formula	symmetry	method	remark	formation energy [eV per atom]
Co2Ni3Ag	P4/mmm	DFT-LDA	doubtful: it includes the strain energy of another functional's geometry	0.15
TiHfB₄	P6/mmm, #191	revTPSS	-	-1.12